First-principles data

At the HSE06 on r²SCAN geometries level, P-4m2 Si3Ge with 7.5×10²⁰ Mn atoms/cm³ occupying 2.08% of the Si positions (chemically ordered alloy, neutral supercell dopants, site coordinated by 2 Si + 2 Ge, host r2SCAN lattice constants, mm2 site symmetry, SOC neglected) (remark: not checked against measurements; another form is close in energy, and other methods may prefer it; its carriers are neither clearly free nor bound) shows an energy of the conduction valley at 0.33 of the way from Γ to Z relative to the band edge (undoped host) of 0.179 eV and a change on doping in the energy of the conduction valley at 0.33 of the way from Γ to Z relative to the band edge of 0.002 eV.